DFT results

formula, space group, case, method, remark, result
"stack of α-In2Se3-type In2S3 (fourfold side down), α-In2Se3-type In2S3 (fourfold side up) and α-In2Se3-type In2S3 (fourfold side down) (bottom to top) in AbBcA BaCcB CaAbC stacking", -, "bottom-up stacking notation, uppercase anions", rev-vdW-DF2, not checked against measurements, mean electrostatic potential at the atomic positions in layer 2 referenced to that in layer 1 (bottom layer counted first) 16.5 mV; mean electrostatic potential at the atomic positions in layer 3 referenced to that in layer 2 (bottom layer counted first) -4.8 mV
"bare CoSi2(111), ending in a Si-Co-Si trilayer", -, "surface Si atom (bonded to 3 Co and 3 Si, and to C of the adsorbate; 0.1 Å below the adsorbate-free surface's top heavy atom) beside intact adsorbed CF3, coverage 0.91 per nm²", RPBE ΔSCF on r2SCAN+rVV10 geometries, "its lab check passed, but had no case like this; at best metastable, as a reacted form is lower", silicon 2p3/2 electron binding energy below the Fermi level after calibration against a single experimental peak 99.14 eV; Si 2p3/2 binding energy shift relative to the substrate peak -0.36 eV
Ta, Im-3m, Mo on Ta's site, RPBE, the same calculation in PBEsol missed its lab check, "defect relaxation volume -3.0 Å^3; slope of the defect formation energy versus biaxial strain in the (110) plane (tensile positive) 34 meV/%; dE_f/dε (uniaxial stress ∥ [100], tensile ε > 0) 8 meV/%"
second transition state in the aqueous cleavage of the Ge-Si bond of Ge(SiH3)(OH)2-SiH3 (a cluster model of SiGe) by HF2⁻ with NH4⁺, -, "3 further explicit waters, etchant at 1 mol/L, its parts already together, associative path; at this point: Ge-Si breaks", ωB97M-V/SMD//B3LYP-D4, -, Ge-Si WBO (bond to leaving group) 0.09; IAO partial charge of the central Ge 1.34 e; net atomic charge of the leaving Si from IAO population analysis -0.27 e